Crystal & Space group & Case & Theory & Result \\
\hline
Cd2Si2AsP3 & No. 5 & p-type transport & HSE06 with spin–orbit coupling & Seebeck coefficient at 300 K (doping 1e+18 per cm³) 393 μV/K; Seebeck coefficient at 300 K (doping 1e+19 per cm³) 218 μV/K; Seebeck coefficient at 300 K (doping 1e+20 per cm³) 123 μV/K; Seebeck coefficient at 300 K (doping 1e+21 per cm³) 78 μV/K \\
RbHoSe2 & No. 166 & electron carriers & r2SCAN with spin–orbit coupling & Seebeck coefficient at 300 K (doping 1e+18 per cm³) -529 μV/K; Seebeck coefficient at 300 K (doping 1e+19 per cm³) -332 μV/K; Seebeck coefficient at 300 K (doping 1e+20 per cm³) -151 μV/K; Seebeck coefficient at 300 K (doping 1e+21 per cm³) -41 μV/K \\
silver bismuth sulphide & No. 166 & p-type transport & HSE06 with spin–orbit coupling & Seebeck coefficient at 300 K (doping 1e+18 per cm³) 569 μV/K; Seebeck coefficient at 300 K (doping 1e+19 per cm³) 373 μV/K; Seebeck coefficient at 300 K (doping 1e+20 per cm³) 194 μV/K; Seebeck coefficient at 300 K (doping 1e+21 per cm³) 72 μV/K \\
Li2TiF6 & P42/mnm & holes & HSE06 with spin–orbit coupling & Seebeck coefficient at 300 K (doping 1e+18 per cm³) 657 μV/K; Seebeck coefficient at 300 K (doping 1e+19 per cm³) 459 μV/K; Seebeck coefficient at 300 K (doping 1e+20 per cm³) 264 μV/K; Seebeck coefficient at 300 K (doping 1e+21 per cm³) 98 μV/K \\
monoclinic LiYO2 & - & electron carriers & HSE06 with spin–orbit coupling & Seebeck coefficient at 300 K (doping 1e+18 per cm³) -402 μV/K; Seebeck coefficient at 300 K (doping 1e+19 per cm³) -212 μV/K; Seebeck coefficient at 300 K (doping 1e+20 per cm³) -68 μV/K \\
SrCaS6 & C2 & holes & r2SCAN with spin–orbit coupling & Seebeck coefficient at 300 K (doping 1e+18 per cm³) 462 μV/K; Seebeck coefficient at 300 K (doping 1e+19 per cm³) 268 μV/K; Seebeck coefficient at 300 K (doping 1e+20 per cm³) 103 μV/K; Seebeck coefficient at 300 K (doping 1e+21 per cm³) 27 μV/K \\
Mg2ZnO3 & No. 36 & p-type transport & HSE06 with spin–orbit coupling & Seebeck coefficient at 300 K (doping 1e+18 per cm³) 636 μV/K; Seebeck coefficient at 300 K (doping 1e+19 per cm³) 438 μV/K; Seebeck coefficient at 300 K (doping 1e+20 per cm³) 250 μV/K; Seebeck coefficient at 300 K (doping 1e+21 per cm³) 119 μV/K \\
bismuth disulfide & No. 4 & electron carriers & HSE06 with spin–orbit coupling & Seebeck coefficient at 300 K (doping 1e+18 per cm³) -379 μV/K; Seebeck coefficient at 300 K (doping 1e+19 per cm³) -195 μV/K; Seebeck coefficient at 300 K (doping 1e+20 per cm³) -70 μV/K; Seebeck coefficient at 300 K (doping 1e+21 per cm³) -34 μV/K \\